Simulation summary

(-201)-oriented freestanding β-Ga2O3 (C2/m) film 6 cation layers thick, Miller indices referred to a 12.2 × 3.0 × 5.8 Å cell, 2×1 surface cell, 6 H2O adsorbed per 45 Å² cell on each surface
functional: r2SCAN+rVV10
remark: this method missed its lab check
surface energy (mean of both faces, relative to the crystal and free H2O at 0 K): -1.17 J/m^2
adsorption energy per H2O relative to the bare film (negative if favorable): -1.147 eV

free-standing (010) slab of monoclinic (P21/c) Hf0.5Zr0.5O2 with 6 cation layers, Hf and Zr alternating plane by plane, 1 surface O swapped one-for-one for NH on each side of a cell of area 27 Å²
functional: LDA on r2SCAN+rVV10 geometries
remark: not checked against measurements
surface energy (mean of both faces, relative to the crystal and free NH3 and H2O at 0 K): 2.28 J/m^2
E_form referenced to monoclinic P21/c bulk and free molecular NH3 and H2O at 0 K: 630.3 meV per cation
formation energy per NH replacing one O of the pristine slab, using NH3 and producing H2O (negative if favorable): 1.051 eV

(100) ScSi surface (space group Cmcm), axes: 4.0 × 9.9 × 3.7 Å
functional: r2SCAN+rVV10//rev-vdW-DF2
remark: not checked against measurements
surface energy: 2.10 J/m^2

(10-10) VSi2 surface (space group P6222), outer planes as cut: Si2/V/Si2/Si at depths of 0.0/0.6/1.3/1.9 Å
functional: RPBE//rev-vdW-DF2
remark: not checked against measurements
surface energy (at mid-range chemical potentials): 2.07 J/m^2

free-standing (0001) film of 10 cation layers cut from layered hexagonal (P63/mmc) ZnO, indexed with a = 3.4 Å, b = 3.4 Å, c = 4.4 Å, no adsorbates
functional: r2SCAN+rVV10
remark: not checked against measurements
surface energy (mean of both faces): 0.73 J/m^2
energy above the bulk wurtzite phase (P63mc): 199.7 meV per cation
energy of the crystal that it was cut from relative to the bulk wurtzite (P63mc) phase: 106.9 meV per cation
magnitude of the vacuum potential step across the slab: 0.00 eV

slab model of the orthorhombic Pca21 ZrO2 (101) surface (free-standing, 6 cation layers), P ∥ c, F⁻(ads) on the P+ face and substitutional F_O on the P− face, 1 of each per 37 Å² cell
functional: r2SCAN+rVV10
remark: not checked against measurements
surface energy (mean of both faces, relative to the crystal and free HF and H2O at 0 K): 1.22 J/m^2
E_form referenced to monoclinic P21/c bulk and free molecular HF and H2O at 0 K: 504.3 meV per cation
bulk energy difference ΔE, parent phase minus monoclinic (P21/c) phase: 34.8 meV per cation
E(modified film + released H2O) − E(bare film + consumed HF), per pair of charges added to the faces: -3.872 eV
vacuum level on the side the polarization points toward minus that on the opposite side: -0.77 eV
change in ionization potential relative to the bare film (from the bulk VBM, averaged over both surfaces): 0.76 eV

(110) Mo5Si3 surface (space group I4/mcm), outer planes as cut: Mo2/Si/Mo2/Si2 at depths of 0.0/0.9/1.0/2.1 Å, axes: 9.7 × 9.7 × 4.9 Å
functional: RPBE//rev-vdW-DF2
remark: not checked against measurements
surface energy (at mid-range chemical potentials): 2.83 J/m^2

Al (space group Fm-3m), (331) surface, unreconstructed, vicinal to (111)
functional: RPBE on rescaled PBEsol geometries
remark: not checked against measurements
surface energy: 0.88 J/m^2
experiment: Al (Fm-3m): mean surface energy = 0.98 J/m² (solid-vapor surface)

freestanding HfO2 membrane with (201) faces and 7 cation layers, derived from the antipolar orthorhombic Pbca polymorph, indexed with a = 10.0 Å, b = 5.2 Å, c = 5.0 Å, no adsorbates
functional: one-shot HSE06 on r2SCAN+rVV10 orbitals and geometries
remark: not checked against measurements
surface energy (mean of both faces): 1.58 J/m^2
total energy relative to the bulk m-phase (P21/c): 579.3 meV per cation
bulk energy difference ΔE, parent phase minus monoclinic (P21/c) phase: 56.9 meV per cation

(201) AlNi surface (space group Pm-3m), unreconstructed, vicinal to Al-terminated (100), second most stable step-edge termination (PBEsol, mid-range chemical potentials), lowest-coordinated atom 6-fold Al, excess of 0.5 Al atoms per period relative to bulk plus terraces
functional: DFT-PBEsol
remark: not checked against measurements
surface energy (chemical potentials midway between the pure elements' limits): 2.56 J/m^2

(112) WSi2 surface (space group I4/mmm), outer planes as cut: Si/Si/W/Si at depths of 0.0/0.7/1.3/2.0 Å, axes: 3.2 × 3.2 × 7.9 Å
functional: RPBE//rev-vdW-DF2
remark: not checked against measurements
surface energy (at mid-range chemical potentials): 1.86 J/m^2

(001) TaAl3 surface (space group I4/mmm), outer planes as cut: Al2/AlTa/Al2/AlTa at depths of 0.0/2.1/4.3/6.4 Å, axes: 3.8 × 3.8 × 8.6 Å
functional: rev-vdW-DF2
remark: not checked against measurements
surface energy (at mid-range chemical potentials): 1.77 J/m^2
surface energy (Al-poor limit): 1.97 J/m^2
surface energy (Al-rich limit): 1.58 J/m^2

isolated slab of 3 cation layers cleaved from bulk rutile SnO2 (P42/mnm) along the (001) plane, no adsorbates
functional: one-shot HSE06 on r2SCAN+rVV10 orbitals and geometries
remark: not checked against measurements
surface energy (mean of both faces): 2.23 J/m^2
E − E_bulk(rutile, P42/mnm): 2091.8 meV per cation

a free-standing (11-20) film of 10 cation layers cut from wurtzite (P63mc) GaN, with 1 HCl taken up on each face per 29 Å² cell
functional: LDA on r2SCAN+rVV10 geometries
remark: not checked against measurements
surface energy (mean of both faces, relative to the crystal and free HCl at 0 K): 0.46 J/m^2
energy relative to bulk wurtzite (P63mc) and isolated HCl at 0 K: 82.5 meV per cation
adsorption energy per HCl relative to the bare film (negative if favorable): -2.821 eV

(100) TiSi surface (space group Pnma), outer planes as cut: Si/Si/Ti/Ti at depths of 0.0/0.6/1.4/2.4 Å, axes: 6.5 × 3.6 × 5.0 Å
functional: rev-vdW-DF2
remark: not checked against measurements
surface energy (at mid-range chemical potentials): 2.22 J/m^2
surface energy (Si-poor limit): 2.41 J/m^2
surface energy (Si-rich limit): 2.02 J/m^2

a free-standing (112) film of 6 cation layers cut from anatase (I41/amd) TiO2, with 1 HCl taken up on each face per 29 Å² cell
functional: one-shot HSE06 on r2SCAN+rVV10 orbitals and geometries
remark: not checked against measurements
surface energy (mean of both faces, relative to the crystal and free HCl at 0 K): 0.32 J/m^2
adsorption energy per HCl relative to the bare film (negative if favorable): -0.989 eV

isolated slab of 6 cation layers cleaved from bulk rutile GeO2 (P42/mnm) along the (101) plane, 2×1 slab model with a 46 Å² cross section, 1 NH3 added to each of its two faces
functional: r2SCAN+rVV10
remark: not checked against measurements
surface energy (mean of both faces, relative to the crystal and free NH3 at 0 K): 1.39 J/m^2
E − E(bulk P42/mnm rutile + free NH3) at 0 K: 335.4 meV per cation
adsorption energy per NH3 relative to the bare film (negative if favorable): -1.944 eV

free-standing wurtzite (P6_3mc) AlN(10-10) slab with 6 cation layers, clean film held at +2% biaxial lattice strain
functional: r2SCAN+rVV10
remark: not checked against measurements
surface energy (mean of both faces, relative to the equally strained crystal): 2.35 J/m^2
energy relative to the bulk wurtzite (P63mc) phase without strain: 412.9 meV per cation
energy of the equally strained crystal that it was cut from relative to the bulk wurtzite (P63mc) phase without strain: 21.7 meV per cation
magnitude of the vacuum potential step across the slab: 0.00 eV

(243) ScAl3 surface, L12 structure, unreconstructed, vicinal to (111), lowest-energy edge termination in PBEsol at midway chemical potentials, whose least coordinated atom is Sc with 6 neighbours, with 0.33 more Sc atoms per period than the crystal and its terraces would have
functional: RPBE on rescaled PBEsol geometries
remark: not checked against measurements
surface energy (chemical potentials midway between the pure elements' limits): 1.29 J/m^2

Mo (space group Im-3m), (311) surface, unreconstructed, vicinal to (211)
functional: r2SCAN+rVV10 on rescaled PBEsol geometries
remark: not checked against measurements
surface energy: 3.67 J/m^2
experiment: Mo (bcc, Im-3m): mean surface energy = 2.2 J/m²

CoSi (space group P213), (100) surface, outer planes as cut: Si/Co/Co/Si at depths of 0.0/0.1/1.3/1.4 Å
functional: r2SCAN+rVV10//rev-vdW-DF2
remark: not checked against measurements
surface energy: 2.86 J/m^2

a free-standing (01-12) film of 8 cation layers cut from α (corundum, R-3c) Al2O3, indexed on a 4.8 × 4.8 × 13.0 Å cell, with 1 × (O replaced by NH) on each face per 24 Å² cell
functional: LDA on r2SCAN+rVV10 geometries
remark: not checked against measurements
surface energy (mean of both faces, relative to the crystal and free NH3 and H2O at 0 K): 2.74 J/m^2
energy relative to the bulk α (corundum, R-3c) phase and free NH3 and H2O at 0 K: 518.9 meV per cation
formation energy per NH replacing one O of the pristine slab, using NH3 and producing H2O (negative if favorable): 1.066 eV

(530) MoSi2 surface, C11b structure, unreconstructed, vicinal to (110)
functional: LDA on rescaled PBEsol geometries
remark: not checked against measurements
surface energy: 2.72 J/m^2

a free-standing (0001) film of 4 cation layers cut from hexagonal (P-3m1) La2O3, indexed on a 3.9 × 3.9 × 6.1 Å cell, in-plane lattice relaxed, with areas as cut, bare
functional: LDA on r2SCAN+rVV10 geometries
remark: not checked against measurements
surface energy (mean of both faces): 0.84 J/m^2
energy relative to the bulk hexagonal (P-3m1) phase: 351.4 meV per cation
magnitude of the vacuum potential step across the slab: 0.01 eV